Simulation summary

Calculations on interstitial Sn in CaSnO3 [Pnma] with DD-RSH-CAM yield a (4+/2+) CTL above the VBM of 3.28 eV and a (4+/2+) CTL below the CBM of 2.21 eV.
With HSE06, we obtain for an O vacancy in Bi2O3 [#14] (Wyckoff 4e, x = 0.22, y = 0.56, z = 0.57) a (2+/0) CTL above the VBM of 2.12 eV, a (2+/0) CTL below the CBM of 1.22 eV, a (0/2−) CTL above the VBM of 2.58 eV and a (0/2−) CTL below the CBM of 0.75 eV.
With HSE06, we obtain for a substitutional N impurity at the O site adjacent to a F interstitial in InGaZnO4 [#10] (ordered alloy structure) (remark: N_O–F_i(+1) can rearrange into a lower defect; the host may rearrange around N_O–F_i(+1); N_O–F_i(0) can rearrange into a lower defect; the host may rearrange around N_O–F_i(0); N_O–F_i can rearrange into a lower defect) a (1+/0) CTL above the VBM of 1.84 eV and a (1+/0) CTL below the CBM of 1.14 eV.
Calculations on a substitutional Co impurity at the Mg site in MgGeN2 [#8] (on the 2a site, fractional coordinates 0, 0, 0) with HSE06 (remark: further charges may be stable) yield a (1+/0) CTL above the VBM of 0.57 eV and a (1+/0) CTL below the CBM of 2.19 eV.